Compound; System; Method; Remark; Result
MoOCl3* dissociation to MoOCl2* + Cl* on Al/Mo(110) with 14.3 Al atoms/nm²; 1.12 nm² surface supercell; harmonic transition-state theory on r2SCAN+rVV10//rev-vdW-DF2; "the same calculation in rev-vdW-DF2 missed its lab check on clean surfaces' barriers; it may split as it lands; may be too fast, as any rise to the separated fragments isn't counted"; "base-10 logarithm of the forward reaction rate constant in s⁻¹ at 200 °C 13.0; base-10 logarithm of the forward reaction rate constant in s⁻¹ at 300 °C 13.0; base-10 logarithm of the forward reaction rate constant in s⁻¹ at 400 °C 13.0"
reaction Ni(CH2CHCH2)(Cp)* → Ni(cyclo[CCHCHCHCH])(CH2CHCH2)* + H* on Si-terminated NiSi2(111) precovered with 5.2 H per nm²; 1.15 nm² surface supercell; harmonic transition-state theory on optB88-vdW//rev-vdW-DF2; "the same calculation in rev-vdW-DF2 missed its lab check on clean surfaces' barriers; DFT didn't follow the whole path; may be too fast, as any rise to the separated fragments isn't counted"; "base-10 logarithm of the forward reaction rate constant in s⁻¹ at 200 °C 5.1; base-10 logarithm of the forward reaction rate constant in s⁻¹ at 300 °C 6.6; base-10 logarithm of the forward reaction rate constant in s⁻¹ at 400 °C 7.6; log₁₀ of the reaction probability per gas-surface collision at 300 °C, without blocking by the layer 0.0"
reaction Ir(CH2CHCHCH2)(Cp)* → Ir(cyclo[CCHCHCHCH])(CH2CHCHCH2)* + H* on Ir(211); -; harmonic transition-state theory on rev-vdW-DF2; this method missed its lab check on barriers; "base-10 logarithm of the forward reaction rate constant in s⁻¹ at 200 °C 11.2; base-10 logarithm of the forward reaction rate constant in s⁻¹ at 300 °C 11.5; base-10 logarithm of the forward reaction rate constant in s⁻¹ at 400 °C 11.8"
the reaction H2* → 2 H* on Si-terminated MnP-type RhSi(011) (axes b < a < c) precovered with 8.8 Cl per nm²; 1.58 nm² cell; harmonic transition-state theory on rev-vdW-DF2; this method missed its lab check on clean surfaces' barriers; "base-10 logarithm of the forward reaction rate constant in s⁻¹ at 200 °C 12.9; base-10 logarithm of the forward reaction rate constant in s⁻¹ at 300 °C 12.9; base-10 logarithm of the forward reaction rate constant in s⁻¹ at 400 °C 12.9; common logarithm of the rate constant of the back reaction in s⁻¹ per site, at 300 °C and unit coverages 7.6; log₁₀ of the reaction probability per gas-surface collision at 300 °C, without blocking by the layer -1.2"
SiClI2* → SiI2* + Cl* on Si/Ti-terminated Ti5Si3(0001); -; harmonic transition-state theory on r2SCAN+rVV10//rev-vdW-DF2; "the same calculation in rev-vdW-DF2 missed its lab check on barriers; run without spin, with rev-vdW-DF2's change with spin added; the program warned about an electronic state; an earlier saddle may be higher; further bonds break past the saddle"; "base-10 logarithm of the forward reaction rate constant in s⁻¹ at 200 °C 9.2; base-10 logarithm of the forward reaction rate constant in s⁻¹ at 300 °C 9.8; base-10 logarithm of the forward reaction rate constant in s⁻¹ at 400 °C 10.2; common logarithm of the rate constant of the back reaction in s⁻¹ per site, at 300 °C and unit coverages -3.3"
dissociation of adsorbed CH3NH2 into adsorbed CH2NH2 and H on Pt(111); -; harmonic transition-state theory on r2SCAN+rVV10//rev-vdW-DF2; the same calculation in rev-vdW-DF2 missed its lab check on barriers; "base-10 logarithm of the forward reaction rate constant in s⁻¹ at 200 °C 2.9; base-10 logarithm of the forward reaction rate constant in s⁻¹ at 300 °C 4.5; base-10 logarithm of the forward reaction rate constant in s⁻¹ at 400 °C 5.7; common logarithm of the rate constant of the back reaction in s⁻¹ per site, at 300 °C and unit coverages 2.3; log10 of the reactive sticking probability at 300 °C 0.0"
AlI3* → AlI2* + I* step on a θ-CuAl2(101) slab with mixed Al/Cu termination; -; harmonic transition-state theory on RPBE//rev-vdW-DF2; -; "base-10 logarithm of the forward reaction rate constant in s⁻¹ at 200 °C 11.9; base-10 logarithm of the forward reaction rate constant in s⁻¹ at 300 °C 12.0; base-10 logarithm of the forward reaction rate constant in s⁻¹ at 400 °C 12.0; common logarithm of the rate constant of the back reaction in s⁻¹ per site, at 300 °C and unit coverages 10.6; log10 of the reactive sticking probability at 300 °C 0.0"
the reaction Al(CH3)2Cl2* + ZrCl3* → Zr(CH3)Cl3* + Al(CH3)Cl2* on Al-terminated D023-ZrAl3(110); -; harmonic transition-state theory on rev-vdW-DF2; "this method missed its lab check on barriers; the saddle is only one stage's, and another may be higher; DFT didn't follow the whole path"; "log10(kf/s⁻¹) at 200 °C, per site at unit coverages 5.0; log10(kf/s⁻¹) at 300 °C, per site at unit coverages 6.2; log10(kf/s⁻¹) at 400 °C, per site at unit coverages 7.0; common logarithm of the rate constant of the back reaction in s⁻¹ per site, at 300 °C and unit coverages -0.6"
the reaction Al(CH3CH(CH2)CH3)2(dmap)* → Al(CH3CH(CH2)CH3)2* + dmap* on Al-terminated NiAl(100); dmap: 1-dimethylamino-2-propoxide; harmonic transition-state theory on rev-vdW-DF2; this method missed its lab check on barriers; "base-10 logarithm of the forward reaction rate constant in s⁻¹ at 200 °C 6.3; base-10 logarithm of the forward reaction rate constant in s⁻¹ at 300 °C 7.7; base-10 logarithm of the forward reaction rate constant in s⁻¹ at 400 °C 8.7; common logarithm of the rate constant of the back reaction in s⁻¹ per site, at 300 °C and unit coverages 5.9; log10 of the reactive sticking probability at 300 °C 0.0"
dissociation of adsorbed CHCCH2O into adsorbed CHCCHO and H on Co(0001); -; harmonic transition-state theory on rev-vdW-DF2; this method missed its lab check on barriers; "base-10 logarithm of the forward reaction rate constant in s⁻¹ at 200 °C 8.2; base-10 logarithm of the forward reaction rate constant in s⁻¹ at 300 °C 9.1; base-10 logarithm of the forward reaction rate constant in s⁻¹ at 400 °C 9.7; common logarithm of the rate constant of the back reaction in s⁻¹ per site, at 300 °C and unit coverages 6.5"
Ni(CH2CHCH2)2* → Ni(CH2CHCH2)(CH2CHCH)* + H* on the Ni-terminated (100) surface of δ-Ni2Si (b < a < c setting) with 2.9 CH2CHCH2/nm² preadsorbed; 1.05 nm² surface supercell; harmonic transition-state theory on r2SCAN+rVV10//rev-vdW-DF2; "the same calculation in rev-vdW-DF2 missed its lab check on clean surfaces' barriers; the layer rearranges into a higher form than its reference, and a lower one may exist; may be too fast, as any rise to the separated fragments isn't counted"; "base-10 logarithm of the forward reaction rate constant in s⁻¹ at 200 °C 6.1; base-10 logarithm of the forward reaction rate constant in s⁻¹ at 300 °C 7.1; base-10 logarithm of the forward reaction rate constant in s⁻¹ at 400 °C 7.8; log₁₀ of the reaction probability per gas-surface collision at 300 °C, without blocking by the layer -2.4"
reaction Co(iPr-dad)2* → Co(iPr-dad)* + iPr-dad* on Co/Si-terminated CoSi(100) precovered with 5.1 Cl per nm²; 1.56 nm² cell, iPr-dad: 1,4-diisopropyl-1,4-diazabutadiene; harmonic transition-state theory on RPBE//rev-vdW-DF2; "the barrier may be far too high, as the path may not begin at the reactant's lowest pose; the surface itself rearranges; the layer rearranges into a higher form than its reference, and a lower one may exist; a lower path may have been missed; DFT didn't follow the whole path; may be too fast, as any rise to the separated fragments isn't counted; the reactant is unbound in this method, so this means little"; "base-10 logarithm of the forward reaction rate constant in s⁻¹ at 200 °C -23.7; base-10 logarithm of the forward reaction rate constant in s⁻¹ at 300 °C -17.5; base-10 logarithm of the forward reaction rate constant in s⁻¹ at 400 °C -13.1"
the reaction CH3CH2CH2C* → CH3CH2CHC* + H* on Rh(100); -; harmonic transition-state theory on r2SCAN+rVV10//rev-vdW-DF2; the same calculation in rev-vdW-DF2 missed its lab check on barriers; "base-10 logarithm of the forward reaction rate constant in s⁻¹ at 200 °C 8.2; base-10 logarithm of the forward reaction rate constant in s⁻¹ at 300 °C 9.1; base-10 logarithm of the forward reaction rate constant in s⁻¹ at 400 °C 9.8; common logarithm of the rate constant of the back reaction in s⁻¹ per site, at 300 °C and unit coverages 7.2"
bond scission of adsorbed CH3N(CH3)CH2CH2NCH that gives CH3N(CH3)CH2CH2N* and CH* on the Al-terminated (10-11) surface of Ni2Al3; -; harmonic transition-state theory on optB88-vdW//rev-vdW-DF2; the same calculation in rev-vdW-DF2 missed its lab check on barriers; "base-10 logarithm of the forward reaction rate constant in s⁻¹ at 200 °C 0.6; base-10 logarithm of the forward reaction rate constant in s⁻¹ at 300 °C 2.8; base-10 logarithm of the forward reaction rate constant in s⁻¹ at 400 °C 4.4; common logarithm of the rate constant of the back reaction in s⁻¹ per site, at 300 °C and unit coverages -10.8"
dissociation step *Ti(NH2)(HI)I2 → *Ti(NH2)I2 + *HI on the (100) facet of TiN terminated by both N and Ti; -; harmonic transition-state theory on RPBE//rev-vdW-DF2; "a bond is so stretched that an adsorbate may be little more than its pieces; no saddle was found on the path"; "base-10 logarithm of the forward reaction rate constant in s⁻¹ at 200 °C 13.0; base-10 logarithm of the forward reaction rate constant in s⁻¹ at 300 °C 13.1; base-10 logarithm of the forward reaction rate constant in s⁻¹ at 400 °C 13.1"
reaction Ru(Me-amd)2(CO)2* → Ru(Me-amd)(CO)2* + Me-amd* on Ru(10-15) precovered with 23.6 B per nm²; 1.69 nm² cell, Me-amd: N,N'-dimethylacetamidinate; harmonic transition-state theory on rev-vdW-DF2; "this method missed its lab check on clean surfaces' barriers; the search may have missed a lower arrangement of the layer; the barrier may be too low, as DFT didn't follow the whole path"; "base-10 logarithm of the forward reaction rate constant in s⁻¹ at 200 °C -1.0; base-10 logarithm of the forward reaction rate constant in s⁻¹ at 300 °C 1.4; base-10 logarithm of the forward reaction rate constant in s⁻¹ at 400 °C 3.2; common logarithm of the rate constant of the back reaction in s⁻¹ per site, at 300 °C and unit coverages -33.3; log10 of the reactive sticking probability at 300 °C 0.0"
reaction H2* + F* → HF* + H* on Ru/Si-terminated CsCl-type RuSi(110) precovered with 15.4 F per nm²; 0.97 nm² surface supercell; harmonic transition-state theory on optB88-vdW//rev-vdW-DF2; "the same calculation in rev-vdW-DF2 missed its lab check on clean surfaces' barriers; the surface itself rearranges; the layer rearranges into a lower form than its reference; an adsorbed state may be short-lived; the layer has a lower arrangement that the search missed; the search may have missed a lower arrangement of the layer; may include a further rebuilding of the surface; the layer is metastable"; "log10(kf/s⁻¹) at 200 °C, per site at unit coverages 10.5; log10(kf/s⁻¹) at 300 °C, per site at unit coverages 10.9; log10(kf/s⁻¹) at 400 °C, per site at unit coverages 11.2; common logarithm of the rate constant of the back reaction in s⁻¹ per site, at 300 °C and unit coverages 3.3"
decomposition of Si2H6* to SiH3SiH2* + H* over silicon-terminated Mo3Si(110) with preadsorbed fluorine (17.7 atoms/nm²); 1.35 nm² surface supercell; harmonic transition-state theory on RPBE//rev-vdW-DF2; "the surface itself rearranges; it may split as it lands; the layer rearranges into a higher form than its reference, and a lower one may exist; the reactant is unbound in this method, so this means little"; "base-10 logarithm of the forward reaction rate constant in s⁻¹ at 200 °C -25.0; base-10 logarithm of the forward reaction rate constant in s⁻¹ at 300 °C -18.8; base-10 logarithm of the forward reaction rate constant in s⁻¹ at 400 °C -14.4"
decomposition of Si2Cl6* to SiCl2SiCl3* + Cl* over silicon-terminated C54 TiSi2(111) with additional preadsorbed silicon (8.8 atoms/nm²); cell cross-section 1.36 nm^2; harmonic transition-state theory on rev-vdW-DF2; "this method missed its lab check on clean surfaces' barriers; DFT didn't follow the whole path"; "base-10 logarithm of the forward reaction rate constant in s⁻¹ at 200 °C 7.4; base-10 logarithm of the forward reaction rate constant in s⁻¹ at 300 °C 8.2; base-10 logarithm of the forward reaction rate constant in s⁻¹ at 400 °C 8.8; common logarithm of the rate constant of the back reaction in s⁻¹ per site, at 300 °C and unit coverages 2.3; log10 of the reactive sticking probability at 300 °C -4.5"
surface reaction SiIN(C(CH3)(NCH3))(CH3)(ads) → Me-amd(ads) + SiI(ads) on CoSi2(110) (Co/Si termination); Me-amd: N,N'-dimethylacetamidinate; harmonic transition-state theory on rev-vdW-DF2; this method missed its lab check on barriers; "base-10 logarithm of the forward reaction rate constant in s⁻¹ at 200 °C 9.7; base-10 logarithm of the forward reaction rate constant in s⁻¹ at 300 °C 10.3; base-10 logarithm of the forward reaction rate constant in s⁻¹ at 400 °C 10.7; common logarithm of the rate constant of the back reaction in s⁻¹ per site, at 300 °C and unit coverages 4.2"
reaction Hf(CH3NCH2)(N(CH3)2)3* → Hf(N(CH3)2)3* + CH3NCH2* on Si-terminated HfSi(210) (axes b < c < a); -; harmonic transition-state theory on r2SCAN+rVV10//rev-vdW-DF2; the same calculation in rev-vdW-DF2 missed its lab check on barriers; "base-10 logarithm of the forward reaction rate constant in s⁻¹ at 200 °C 4.7; base-10 logarithm of the forward reaction rate constant in s⁻¹ at 300 °C 6.3; base-10 logarithm of the forward reaction rate constant in s⁻¹ at 400 °C 7.4; common logarithm of the rate constant of the back reaction in s⁻¹ per site, at 300 °C and unit coverages 4.5"
CH3OH* → CH3O* + H* on Hf/N-terminated HfN(100); -; harmonic transition-state theory on rev-vdW-DF2; this method missed its lab check on barriers; "base-10 logarithm of the forward reaction rate constant in s⁻¹ at 200 °C 10.4; base-10 logarithm of the forward reaction rate constant in s⁻¹ at 300 °C 10.8; base-10 logarithm of the forward reaction rate constant in s⁻¹ at 400 °C 11.1; common logarithm of the rate constant of the back reaction in s⁻¹ per site, at 300 °C and unit coverages -3.4; log10 of the reactive sticking probability at 300 °C 0.0"
reaction Ni(CH2CHCH2)2* → Ni(CH2CHCH2)* + CH2CHCH2* on Ni/Si-terminated NiSi(111) precovered with 5.2 CH3 per nm²; 1.16 nm² surface supercell; harmonic transition-state theory on rev-vdW-DF2; "this method missed its lab check on clean surfaces' barriers; the saddle has no imaginary mode on a rigid slab; the surface itself rearranges; the layer rearranges into a higher form than its reference, and a lower one may exist; getting through the layer probably has a higher barrier; the saddle is mainly another motion than the bond's breaking; may be too fast, as any rise to the separated fragments isn't counted"; "base-10 logarithm of the forward reaction rate constant in s⁻¹ at 200 °C 5.0; base-10 logarithm of the forward reaction rate constant in s⁻¹ at 300 °C 5.7; base-10 logarithm of the forward reaction rate constant in s⁻¹ at 400 °C 6.2; log₁₀ of the reaction probability per gas-surface collision at 300 °C, without blocking by the layer -7.0"
reaction cyclo[CH2CH2CH2CHCHCH]* → chd* + H* on Al/Ru-terminated RuAl(110); chd: 1,3-cyclohexadiene; harmonic transition-state theory on r2SCAN+rVV10//rev-vdW-DF2; "the same calculation in rev-vdW-DF2 missed its lab check on barriers; the slab's lower magnetic state isn't used"; "base-10 logarithm of the forward reaction rate constant in s⁻¹ at 200 °C 11.6; base-10 logarithm of the forward reaction rate constant in s⁻¹ at 300 °C 11.9; base-10 logarithm of the forward reaction rate constant in s⁻¹ at 400 °C 12.1; common logarithm of the rate constant of the back reaction in s⁻¹ per site, at 300 °C and unit coverages 7.4"